Calculated properties

We ran DFT-r2SCAN on CeCoB4 (I4/mmm) and found that its highest magnetic moment on any atom is 0.27 μB, its saturation magnetisation μ_0M_s is 0.08 T, its unsigned degree of spin polarisation at EF is 41 % and its energy change from FM to the most stable non-FM ordering is 4 meV per magnetic atom.